Simulation summary

| Compound | Symmetry | System | Method | Result |
|---|---|---|---|---|
| SnGaRbTe4 | P4/nbm | - | r2SCAN+rVV10 | formation energy -0.56 eV/atom |
| W2Mo2P3Te2 | R3m | spin-orbit: if heavy | the bands' velocities (r2SCAN, with PBEsol's spin-orbit correction) | plasma energy in r2SCAN, with any correction for spin-orbit coupling 2.95 eV |
| PtIrSc2 | P4/mmm | spin-orbit: if heavy | the Boltzmann equation for a metal (r2SCAN, scaled by Ziman's formula, with PBEsol's spin-orbit correction) | phonon-limited resistivity at 77 K by Ziman's formula in r2SCAN, with any correction for spin-orbit coupling 2.73 μΩ cm |
| Y4Si3 | I-43d | - | hybrid DFT (HSE06) | volume 24.2 Å³/atom |
| LiSi2BP4 | I-4 | - | hybrid DFT (HSE06) | calculated band gap 1.35 eV |
| Ti3TaO8 | P-4m2 | - | DFT (r2SCAN) | least plasma energy over polarisations 0.08 eV; ratio of the second-greatest to the greatest of the three principal plasma energies 1; share of sunlight that a flat surface absorbs 79 %; transmittance of daylight through a film 10 nm thick 93 %; plasmonic quality −ε1/ε2 at 633 nm 0.00; reflectance at 633 nm 10 % |
| CsI2Cl5 | P21 | - | r2SCAN+rVV10 | bulk modulus 12 GPa |
| NaHfCN3 | Cmme | - | G₀W₀@r2SCAN | electrons' onset of fast impact ionisation by G0W0 6.9 eV; calculated band gap by G0W0, as the ionisation rates use it 2.95 eV; holes' onset of fast impact ionisation by G0W0 12.5 eV; lifetime of electrons 15 eV above the conduction bottom by G0W0 0.78 fs |